{"compound": "a-Hf0.5Zr0.5O2/a-SiO2 stack", "system": "Zr atom (bonded to 5 O at 1.88 to 2.31 Å; 4.2 Å from the defect's centre; 2.0 Å into the amorphous Hf0.5Zr0.5O2 from the interface) at an O vacancy (charge +2; 5.6 Å into the amorphous Hf0.5Zr0.5O2 from the interface) in a stack", "method": "PBEsol ΔSCF on HSE06 geometries", "remark": "atoms' shifts narrowly missed their lab check; one small model of the interface; includes a wider rearrangement of the stack", "Zr 3d core-level shift (CLS) referenced to the same atom in the defect-free cell [eV]": 0.15, "initial-state Zr 3d binding energy shift relative to the same atom in the defect-free structure [eV]": 0.10, "final-state (screening) contribution to the Zr 3d binding energy shift relative to the same atom in the defect-free structure [eV]": 0.05}